Calculated properties

According to DFT (PBEsol), TaCr4NbC6 (tantalum chromium niobium carbide) (Pmmm) (remark: doubtful: the cell and its end members may not have kept one structure) has an energy of mixing from Ta5NbC6 and Cr5NbC6 in the Pmmm structure of 32.88 meV/atom.
According to PET-OMat-S (machine-learned potential), Ta3Cr2NbC6 (tantalum chromium niobium carbide) (Pmm2) has an energy of mixing from Ta5NbC6 and Cr5NbC6 in the Pmmm structure of 28.99 meV/atom.